At the optB88-vdW level, Cd substituting for Al (site 2 of 4) in ScHf3Al8 (Cm) (1 in 24) shows a density of states within about 0.4 eV of the Fermi energy of 0.376 states/eV per atom.

At the r2SCAN meta-GGA level, CoNi3Cu3 (R3m) shows a density of states within about 0.4 eV of the Fermi energy of 0.796 states/eV per atom, a spin polarisation near the Fermi level of -63.51 % and a max. atomic spin moment ms of 1.946 μ_B.

At the HSE06 hybrid DFT level, Lu on the Sc site in Sc2PdAu (P4/mmm) (1 out of 16) shows a density of states within about 0.4 eV of the Fermi energy of 0.529 states/eV per atom.

According to DFT (PBEsol), Ta12Ag2Ir13 (C2) (far pair) has a density of states within about 0.4 eV of the Fermi energy of 0.639 states/eV per atom.

According to DFT-LDA, Mg2Au4AgZn (P4/mmm) has a density of states within about 0.4 eV of the Fermi energy of 0.277 states/eV per atom.

At the DFT (PBEsol) level, W substituting for Nb in Ta5NbRh2 (P-4m2) (1 in 4) shows a density of states within about 0.4 eV of the Fermi energy of 0.738 states/eV per atom.

According to TM, the neutral Al vacancy (site 4 of 5) in InAl5N5As (P3m1) (calculated in a cell of 36 atoms) has a density of states within about 0.4 eV of the Fermi energy of 0.081 states/eV per atom.

At the r2SCAN meta-GGA level, Se on the Te site (site 2 of 2) in Y6As2PTe3 (P-1) (1 out of 9) shows a density of states within about 0.4 eV of the Fermi energy of 0.337 states/eV per atom.

According to DFT (PBEsol), Cs on the Ba site in BaCu3O4 (Cmmm) (1 out of 4) (remark: doubtful: the moment doesn't fit the electron count, so bands are partly filled on this k-mesh) has a density of states within about 0.4 eV of the Fermi energy of 0.338 states/eV per atom, a spin polarisation near the Fermi level of 8.09 %, a net μ_spin per cell of 1.731 μ_B and a max. atomic spin moment ms of 0.220 μ_B.

At the DFT (PBEsol) level, VGe2 (I4/mmm) shows a density of states within about 0.4 eV of the Fermi energy of 0.473 states/eV per atom.

At the DFT (PBEsol) level, the neutral Si vacancy (9-fold site) in Co6ZrSi4 (P-6m2) (calculated in a cell of 33 atoms) shows a density of states within about 0.4 eV of the Fermi energy of 0.875 states/eV per atom.

At the AM05 level, Ag on the Pb site in Cs2PbCrCl6 (I4/m) (1 out of 4) shows a density of states within about 0.4 eV of the Fermi energy of 0.182 states/eV per atom, a spin polarisation near the Fermi level of 100 %, a net μ_spin per cell of 15 μ_B and a max. atomic spin moment ms of 3.406 μ_B.